Calculated properties

8-cation-layer unsupported (100) slab of anatase TiO2 (space group I41/amd), 2×1 surface unit cell, area 72 Å², HF adsorbed on both sides, 7 on each by one-shot HSE06 on r2SCAN+rVV10 orbitals and geometries (remark: not checked against measurements; some molecules are loosely bound and turn easily; sensitive to the arrangement of H; the k-mesh can miss a band edge) -> E_vac − E_VBM averaged over both surfaces 9.17 eV